{"compound": "Co₂O(PO₄)", "space_group": "I4₁/amd, tetragonal", "method": "r2SCAN", "formation energy from the elements [eV per atom]": -1.75}
{"compound": "OsOBrCl", "space_group": "Imm2, orthorhombic", "method": "r2SCAN+rVV10", "formation energy from the elements [eV per atom]": -0.73}
{"compound": "TlInP₂S₆", "space_group": "P1̄, triclinic", "method": "r2SCAN+rVV10", "formation energy from the elements [eV per atom]": -0.51}
{"compound": "TiSi₀.₇₅B₀.₂₅", "space_group": "Pnma, orthorhombic", "system": "randomly substituted solid solution", "method": "r2SCAN", "formation energy from the elements [eV per atom]": -0.75}
{"compound": "Mn₀.₅Y₀.₅CoGe", "space_group": "Pnma, orthorhombic", "system": "randomly substituted solid solution", "method": "r2SCAN", "formation energy from the elements [eV per atom]": -0.36}
{"compound": "GaPAs (As content 75%)", "space_group": "P6₃mc, hexagonal", "system": "randomly substituted solid solution", "method": "r2SCAN", "formation energy from the elements [eV per atom]": -0.46}
{"compound": "O3-NaTiS2", "space_group": "R-3m", "method": "r2SCAN", "formation energy from the elements [eV per atom]": -1.60}
{"compound": "double perovskite Ba₂MnReO₆", "method": "r2SCAN+U", "formation energy from the elements [eV per atom]": -2.60}
{"compound": "YMo2SbO9", "space_group": "C2/c", "method": "r2SCAN", "formation energy from the elements [eV per atom]": -2.39}
{"compound": "BaGd₂CoO₅", "space_group": "Immm, orthorhombic", "method": "r2SCAN+U", "formation energy from the elements [eV per atom]": -3.07}
{"compound": "grossite (CaAl₄O₇)", "method": "r2SCAN", "formation energy from the elements [eV per atom]": -3.32, "measured": "formation enthalpy = -950.7 kcal/mol (298 K)"}
{"compound": "Sr₂Co₀.₂₅Ca₀.₇₅WO₆", "space_group": "P1̄, triclinic", "system": "randomly substituted solid solution", "method": "r2SCAN+U", "formation energy from the elements [eV per atom]": -2.94}
{"compound": "Gd₀.₃₇₅Y₀.₆₂₅NbO₄", "space_group": "C2/c, monoclinic", "system": "randomly substituted solid solution", "method": "r2SCAN", "formation energy from the elements [eV per atom]": -3.44}
{"compound": "LaInO", "space_group": "P4/nmm, tetragonal", "method": "r2SCAN", "formation energy from the elements [eV per atom]": -2.28}
{"compound": "Cu1.5Ag0.5O", "space_group": "Pn-3m", "system": "random alloy", "method": "r2SCAN", "formation energy from the elements [eV per atom]": -0.41}
{"compound": "Y₂Fe₂O₇", "space_group": "Fd3̄m, cubic", "method": "r2SCAN+U", "formation energy from the elements [eV per atom]": -2.58}
{"compound": "Sc₂SeS₂", "space_group": "Immm, orthorhombic", "method": "r2SCAN", "formation energy from the elements [eV per atom]": -2.11}
{"compound": "GeSnSe (Ge content 89.6%)", "space_group": "Pnma, orthorhombic", "system": "randomly substituted solid solution", "method": "r2SCAN+rVV10", "formation energy from the elements [eV per atom]": -0.24}
{"compound": "CaFe₂(P₂O₇)₂", "space_group": "P1̄, triclinic", "method": "r2SCAN+U", "formation energy from the elements [eV per atom]": -2.48}
{"compound": "W(S₀.₂₅Se₀.₇₅)₂", "space_group": "P6₃/mmc, hexagonal", "system": "randomly substituted solid solution", "method": "r2SCAN+rVV10", "formation energy from the elements [eV per atom]": -0.69}
{"compound": "Zn₂V₁.₅P₀.₅O₇", "space_group": "C2/m, monoclinic", "system": "randomly substituted solid solution", "method": "r2SCAN", "formation energy from the elements [eV per atom]": -2.22}
{"compound": "Bi3SbSe6", "space_group": "P21/m", "method": "r2SCAN+rVV10", "formation energy from the elements [eV per atom]": -0.38}
{"compound": "RaRe2O8", "space_group": "P-3m1", "method": "r2SCAN+rVV10", "formation energy from the elements [eV per atom]": -2.14}
{"compound": "Ta3.75V1.25Ge3", "space_group": "I4/mcm", "system": "random alloy", "method": "r2SCAN", "formation energy from the elements [eV per atom]": -0.38}
{"compound": "GeSiTe₃", "space_group": "P3̄1m, trigonal", "method": "r2SCAN+rVV10", "formation energy from the elements [eV per atom]": -0.07}
{"compound": "Nb0.25Gd0.75B2", "space_group": "P6/mmm", "system": "random alloy", "method": "r2SCAN", "formation energy from the elements [eV per atom]": -0.58}
{"compound": "ZnGe(As₀.₆₂₅P₀.₃₇₅)₂", "space_group": "I4̄2d, tetragonal", "system": "randomly substituted solid solution", "method": "r2SCAN", "formation energy from the elements [eV per atom]": -0.25}
{"compound": "m-Nb₁₂O₂₉", "method": "r2SCAN", "formation energy from the elements [eV per atom]": -2.88}
{"compound": "SnS0.375Te0.625", "space_group": "Pnma", "system": "random alloy", "method": "r2SCAN+rVV10", "formation energy from the elements [eV per atom]": -0.34}
{"compound": "Y₁.₅In₄.₅WO₁₂", "space_group": "R3̄, rhombohedral", "system": "randomly substituted solid solution", "method": "r2SCAN", "formation energy from the elements [eV per atom]": -2.35}
{"compound": "CuAlSSe", "space_group": "I4̄2d, tetragonal", "system": "randomly substituted solid solution", "method": "r2SCAN", "formation energy from the elements [eV per atom]": -0.85}
{"compound": "monoclinic Gd₂O₃", "method": "r2SCAN", "formation energy from the elements [eV per atom]": -3.70, "measured": "formation enthalpy = -1819.6 kJ/mol (monoclinic, 298 K)"}